Simulation summary

Si(111), with one H on each top Si atom, etch step (*Si)GeF3 + HF(g) + H2O(g) → *SiH + GeF4(g) + H2O(g) (HF breaking the last Ge-Si back bond, with H2O as the proton's relay), 1.15 nm² cell / ωB97M-V//r2SCAN+rVV10 (remark: not checked against measurements) / E_coads of both molecules before reaction (negative if bound) -0.91 eV / reaction energy ΔE = E(separated products) − E(separated reactants) 0.35 eV / energy change from the separated reactants to the products as adsorbed, desorption not included -0.34 eV / E_des of both gaseous products 0.69 eV
β-Si3N4(0001) with a mixed termination of 6.0 OH nm⁻² and 6.0 NH nm⁻², etch step (*N)2(*NH)SiF + HF(g) + NH3(g) → (*N)(*NH)SiF2 + *NH + NH3(g) (HF breaking the Si-N back bond (to *N), with NH3 as the proton's relay), 1.50 nm² cell / r2SCAN+rVV10 (remark: not checked against measurements; the surface is metastable, as it has a lower form) / E_coads (both molecules before reaction, negative when bound) -1.41 eV / reaction energy ΔEr (free reactants → free products) -0.13 eV / ΔE_rxn (separated reactants → separated products, best site found) -0.28 eV / energy of reaction from infinitely separated reactants to surface-bound products prior to desorption -0.56 eV
Ge(100) 2×1 with each dimer SH-capped on one atom and H-capped on the other, the SH-capped atoms all on the same side of the row, etch step (*Ge)2(*GeH)Ge(SH) + HF(g) + HF(g) → (*Ge)2(*GeH)GeF + HF(g) + H2S(g) (HF replacing SH, with a second HF as the proton's relay), at a site where one Ge atom starts bonded to S at 2.26, Ge at 2.45, Ge at 2.46, Ge at 2.50 Å, 1.28 nm² cell / rev-vdW-DF2//r2SCAN+rVV10 (remark: not checked against measurements) / E_coads of both molecules before reaction (negative if bound) -0.83 eV / reaction energy ΔE = E(separated products) − E(separated reactants) 0.15 eV / energy change from the separated reactants to the products as adsorbed, desorption not included -0.53 eV / E_des of both gaseous products 0.68 eV
OH-terminated a-Al2O3, 7.2 OH/nm², etch step *Al + *OH + HCl(g) + H2O(g) → *Al-Cl + H2O(g) + H2O(g) (HCl turning OH into H2O, with H2O as the proton's relay), 1.11 nm² cell / RPBE//r2SCAN+rVV10 (remark: not checked against measurements; one patch of a glass that a learned potential made; the surface is metastable, as it has a lower form) / E_coads of both molecules before reaction (negative if bound) -0.70 eV
α-cristobalite SiO2(101) surface with a single-silanol density of 4.9 nm⁻², reaction O-SiH2I* + H2O + H2O → O-SiH2(OH)* + HI + H2O (co-reactant's ligand exchange; following O-H* + SiH2I2 → O-SiH2I* + HI; the grafted Si is bonded to one O of the surface), 1.63 nm² cell / HSE06-D3(BJ)//r2SCAN+rVV10 (remark: not checked against measurements) / pre-reaction co-adsorption energy of both molecules, negative for binding -1.27 eV / net reaction energy including product desorption, from separated reactants to separated products 0.08 eV / reaction energy from separated reactants to separated products, best site found -0.31 eV / E_rxn with the gaseous product still adsorbed, relative to the separated reactants -1.05 eV / energy required to desorb both gaseous products 1.13 eV
AlN(0001), with OH on three in four of the top Al atoms and H2O on the rest, etch step *Al + *OH + HF(g) + H2O(g) → *Al-F + H2O(g) + H2O(g) (HF turning OH into H2O, with H2O as the proton's relay), 1.00 nm² cell / rev-vdW-DF2//r2SCAN+rVV10 (remark: not checked against measurements; the polar slab has an unscreened field; the surface is metastable, as it has a lower form) / E_coads (both molecules before reaction, negative when bound) -1.04 eV / ΔE_rxn (separated reactants → separated products, best site found) -0.49 eV
amorphous HfO2 surface with an F coverage of 6.7 nm⁻², etch step *HfF4 + *O + HF(g) + HF(g) → *HfF4-F + *O-H + HF(g) (HF splitting its H-F bond over HfF4 and O, with a second HF as the proton's relay), at a site where one Hf atom starts bonded to O at 1.96, O at 2.03, O at 2.03, F at 2.16, F at 2.18, F at 2.25, F at 2.43 Å, 1.19 nm² cell / rev-vdW-DF2//r2SCAN+rVV10 (remark: not checked against measurements; one patch of a glass that a learned potential made; one site of one small amorphous model; the surface is metastable, as it has a lower form) / E_coads of both molecules before reaction (negative if bound) -1.48 eV
GaN(0001), with three Cl for every four top Ga atoms, etch step *GaCl2 + *N + HF(g) + H2O(g) → *GaCl2-F + *N-H + H2O(g) (HF splitting its H-F bond over GaCl2 and N, with H2O as the proton's relay), 1.05 nm² cell / HSE06-D3(BJ)//r2SCAN+rVV10 (remark: not checked against measurements; other bonds change too; the polar slab has an unscreened field) / E_coads of both molecules before reaction (negative if bound) -1.51 eV